crystal & space group & theory & result \\
\hline
TlBa2TaO6 & I4/m & r²SCAN & nearest neighbours (Ta–O) 1.99 Å; nearest neighbours (Tl–O) 2.24 Å; nearest neighbours (Ba–O) 2.81 Å \\
FeSrBa2O6 & Fm-3m & r2SCAN+U & nearest neighbours (Fe–O) 1.84 Å; nearest neighbours (Sr–O) 2.37 Å; nearest neighbours (Ba–O) 2.99 Å \\
BaSrSn2 & Cmcm & r²SCAN & nearest neighbours (Sn–Sn) 2.94 Å; nearest neighbours (Sr–Sn) 3.51 Å; nearest neighbours (Ba–Sn) 3.61 Å \\
Mo3WVNb & P21/m & r²SCAN & nearest neighbours (Mo–Mo) 2.65 Å; nearest neighbours (V–Mo) 2.67 Å; nearest neighbours (W–W) 2.70 Å; nearest neighbours (Nb–W) 2.74 Å \\
MnNb2Ta & I4/mmm & r²SCAN & nearest neighbours (Ta–Mn) 2.68 Å; nearest neighbours (Nb–Mn) 2.69 Å; nearest neighbours (Nb–Nb) 2.83 Å \\
MgNiAl2 & Pnma & r²SCAN & nearest neighbours (Ni–Al) 2.42 Å; nearest neighbours (Mg–Ni) 2.61 Å \\
YCeK2Te4 & P2/m & r2SCAN+rVV10 & nearest neighbours (Y–Te) 3.11 Å; nearest neighbours (Ce–Te) 3.19 Å; nearest neighbours (K–Te) 3.46 Å \\
Ni2Y2Se & R-3m & r²SCAN & nearest neighbours (Ni–Ni) 2.28 Å; nearest neighbours (Y–Ni) 2.90 Å; nearest neighbours (Y–Se) 2.97 Å \\
Sn2Ga2Mg & P4/mbm & r²SCAN & nearest neighbours (Ga–Ga) 2.56 Å; nearest neighbours (Ga–Sn) 2.88 Å; nearest neighbours (Mg–Ga) 2.92 Å \\
FeB-type PtNd & - & r²SCAN & nearest neighbours (Pt–Pt) 2.95 Å; nearest neighbours (Nd–Pt) 2.96 Å \\
Sc8TiGa2 & C2/m & r²SCAN & nearest neighbours (Sc–Ga) 2.77 Å; nearest neighbours (Sc–Ti) 2.90 Å \\
Ti3Ta3Pt2 & Pmm2 & r²SCAN & nearest neighbours (Ti–Ta) 2.53 Å; nearest neighbours (Ti–Ti) 2.53 Å; nearest neighbours (Ta–Ta) 2.56 Å; nearest neighbours (Ti–Pt) 2.83 Å \\
Tc2AgNaO8 & P-3m1 & r²SCAN & nearest neighbours (Tc–O) 1.70 Å; nearest neighbours (Ag–O) 2.38 Å; nearest neighbours (Na–O) 2.48 Å \\
Pd4BaGe & C2/m & r²SCAN & nearest neighbours (Pd–Ge) 2.46 Å; nearest neighbours (Ba–Pd) 3.08 Å \\
MgIn2Se4 & Fd-3m & r2SCAN+rVV10 & nearest neighbours (Mg–Se) 2.58 Å; nearest neighbours (In–Se) 2.75 Å \\
Pd6SrSi6 & Ibam & r²SCAN & nearest neighbours (Pd–Si) 2.42 Å; nearest neighbours (Sr–Pd) 3.25 Å \\
Fe2NaKBr6 & C2/c & r2SCAN+U+rVV10 & nearest neighbours (Fe–Br) 2.41 Å; nearest neighbours (Na–Br) 2.89 Å; nearest neighbours (K–Br) 3.31 Å \\
Fe7Co & R-3m & r²SCAN & nearest neighbours (Fe–Co) 2.44 Å; nearest neighbours (Fe–Fe) 2.45 Å \\
InAgCl4 & P-42c & r2SCAN+rVV10 & nearest neighbours (In–Cl) 2.38 Å; nearest neighbours (Ag–Cl) 2.56 Å \\
CsMgN2H3 & Pnma & r²SCAN & nearest neighbours (N–H) 1.02 Å; nearest neighbours (Mg–N) 2.10 Å; nearest neighbours (Cs–N) 3.21 Å \\
Rb2CsGe2Br7 & C2/m & r2SCAN+rVV10 & nearest neighbours (Ge–Br) 2.60 Å; nearest neighbours (Rb–Br) 3.37 Å; nearest neighbours (Cs–Br) 3.86 Å \\
C10H8Br2N2Pb & C2/c & r2SCAN+rVV10 & nearest neighbours (H–C) 1.08 Å; nearest neighbours (N–C) 1.34 Å; nearest neighbours (N–Pb) 2.51 Å; nearest neighbours (H–Br) 2.79 Å \\
BiPtTi6 & Pm-3 & r²SCAN & nearest neighbours (Ti–Ti) 2.44 Å; nearest neighbours (Ti–Pt) 2.85 Å; nearest neighbours (Ti–Bi) 2.91 Å \\
SnFeNb & F-43m & r²SCAN & nearest neighbours (Fe–Sn) 2.61 Å; nearest neighbours (Nb–Fe) 2.61 Å \\